compound & space group & case & theory & remark & result \\
\hline
Ca2AsI & R-3m & - & HSE06 & - & calculated direct gap Eg^dir 2.57 eV; calculated Eg (with SOC) 2.09 eV \\
NbRh7 & Fm-3m & - & anisotropic Eliashberg theory in PBEsol & - & anisotropic Eliashberg Tc 0.5 K \\
Fe5Ni4 & I4/mmm, No. 139 & - & r²SCAN & - & highest magnetic moment on any atom 2.95 Bohr magnetons; μ_0M_s 1.94 T; magnitude of the spin polarisation P at the Fermi energy 59 %; energy by which FM order is favored over the best competing order 34 meV per magnetic atom \\
Ir2MgW & Fm-3m, No. 225 & - & r²SCAN & - & highest magnetic moment on any atom 0.61 Bohr magnetons; μ_0M_s 0.35 T; magnitude of the spin polarisation P at the Fermi energy 71 %; energy by which FM order is favored over the best competing order 31 meV per magnetic atom \\
SrN2 & I4/mmm & gap: HSE06, wavelength: 365, period: 100, width: 30, height: 150 & Meep, on r2SCAN & - & extinction ratio of the wire grid at 365 nm -5.4 dB; wire-grid polarizer transmittance at 365 nm 18 % \\
AlCNSi & P3m1, No. 156 & - & HSE06 & - & formation energy from the elements -0.86 eV atom⁻¹ \\
In4Sr & C2/m, No. 12 & - & r²SCAN & - & net magnetic moment μ 0.00 μB per atom \\
Zr4FeN2 & Cmcm & compare: mixture & PBEsol against the same mixture relaxed again & - & energy above the competing phase assemblage at the GGA-PBEsol level 13 meV per atom \\
rutile tin dioxide & P42/mnm, No. 136 & - & r2SCAN with independent particles and HSE06's gap, where absorption reaches 1 per μm & 0.78 eV above the gap & E(α = 1 μm⁻¹) 3.63 eV \\
CsIn3O5 & Pnma, No. 62 & - & r²SCAN & - & calculated bandgap energy 2.15 eV \\
Cu2Y(112) slab & Imma, No. 74 & - & r²SCAN & - & surface energy γ 1.37 J/m² \\
Cd3InMg6 & P21/m, No. 11 & - & r²SCAN & - & crystallographic density Dx 4.61 g/cm3; formation energy ΔEcp relative to the most competing phases 17 meV per atom; crystal binding energy relative to isolated atoms 1.68 eV atom⁻¹; total DOS at the Fermi energy 0.31 per eV per atom \\